Computed values

Crystal  System  Functional  Remark  O 1s binding energy shift in the initial-state approximation, relative to the O mean in the pristine film [eV]  Initial-state contribution to the O 1s binding energy shift, referenced to the same atom with no defect present [eV]
non-crystalline InGaZnO4 formed by cooling at 270 kelvin per picosecond  O atom (bonded to 2 In and 2 Zn; 2.87 Å from the defect) at interstitial H (charge -1; as a hydroxyl; nearest metals Zn at 2.6 Å, In at 2.7 Å, In at 2.7 Å, In at 2.7 Å and In at 2.9 Å)  r²SCAN  not checked against measurements; a learned potential made the glass; it may ionize in a larger cell; metals trap two of the electrons, and in HSE06 such forms are almost never as stable as charge +1; without the cell's charged background, about 0.2 eV higher per unit of positive charge; with the core hole its sign may differ  -0.08  -0.01
non-crystalline In–Ga–Zn oxide with [In]:[Ga]:[Zn] = 4:2:3  O atom (bonded to 2 In and 1 Zn; to 1 In, 1 Ga and 1 Zn without the defect; 2.52 Å from the defect) at an O vacancy holding one H (charge -1; as H on metal; the missing O was bonded to 1 In, 1 Ga and 1 Zn; nearest metals Zn at 1.8 Å, In at 1.8 Å, In at 2.8 Å, In at 2.9 Å and Ga at 3.1 Å)  r²SCAN  not checked against measurements; a learned potential made the glass; metals trap two of the electrons, and in HSE06 such forms are almost never as stable as charge +1; without the cell's charged background, about 0.2 eV higher per unit of positive charge; with the core hole its sign may differ  -0.46  -0.51
indium gallium oxide (amorphous, 3 In per 1 Ga)  O atom (bonded to 3 In and 1 Ga; 3.70 Å from the defect) at an O vacancy holding two H (charge 0; as two H on metals; the missing O was bonded to 1 In and 2 Ga; nearest metals Ga at 1.8 Å, In at 2.2 Å, Ga at 2.5 Å, Ga at 2.9 Å and Ga at 3.5 Å)  r²SCAN  not checked against measurements; a learned potential made the glass; with the core hole its sign may differ  -0.20  -0.01
non-crystalline In–Ga–Zn oxide with [In]:[Ga]:[Zn] = 1:2:1  O atom (bonded to 1 In and 2 Ga; 3.94 Å from the defect) at an O vacancy holding two H (charge 0; as two H on metals; the missing O was bonded to 1 In, 2 Ga and 1 Zn; nearest metals Zn at 1.9 Å, Ga at 2.0 Å, In at 2.2 Å, Ga at 3.0 Å and Ga at 3.2 Å)  r²SCAN  not checked against measurements; a learned potential made the glass; includes a lasting rearrangement of the glass; with the core hole its sign may differ  -0.01  0.01
amorphous In-Zn oxide (In:Zn = 1:1)  O atom (bonded to 3 In and 1 Zn; 3.48 Å from the defect) at an O vacancy (charge +2; the missing O was bonded to 2 In and 2 Zn; nearest metals Zn at 2.1 Å, In at 2.3 Å, In at 2.5 Å, Zn at 3.0 Å and Zn at 3.1 Å)  r²SCAN  not checked against measurements; a learned potential made the glass; without the cell's charged background, about 0.2 eV higher per unit of positive charge; with the core hole its sign may differ  0.75  0.16
non-crystalline In–Ga–Zn oxide with [In]:[Ga]:[Zn] = 10:1:1  O atom (bonded to 2 In and 1 Ga; 2.87 Å from the defect) at interstitial H (charge -1; as H on metal; nearest metals In at 1.8 Å, In at 2.0 Å, Ga at 3.2 Å, In at 3.3 Å and Zn at 3.5 Å)  r²SCAN  not checked against measurements; a learned potential made the glass; usually not the lowest form at this charge; without the cell's charged background, about 0.2 eV higher per unit of positive charge; with the core hole its sign may differ  -0.06  -0.23
amorphous In-Ga-Zn oxide (In:Ga:Zn = 2:1:1)  O atom (of a hydroxyl; neighbours Zn at 1.96 Å (which has 4 O), In at 2.22 Å (6 O); H at 0.968 Å; 0.97 Å from the defect) at interstitial H (charge -1; as a hydroxyl; nearest metals Zn at 2.4 Å, Ga at 2.9 Å, In at 2.9 Å, In at 2.9 Å and In at 3.0 Å)  r²SCAN  not checked against measurements; a learned potential made the glass; it may ionize in a larger cell; metals trap two of the electrons, and in HSE06 such forms are almost never as stable as charge +1; without the cell's charged background, about 0.2 eV higher per unit of positive charge; with the core hole its sign may differ  -0.38  -0.07
indium zinc oxide (amorphous, 5 In per 1 Zn)  O atom (bonded to 4 In; 2.85 Å from the defect) at an O vacancy (charge 0; the missing O was bonded to 3 In and 1 Zn; nearest metals In at 1.8 Å, Zn at 2.4 Å, In at 2.6 Å, In at 2.7 Å and In at 3.0 Å)  r²SCAN  not checked against measurements; a learned potential made the glass; it may ionize in a larger cell; with the core hole its sign may differ  0.40  0.18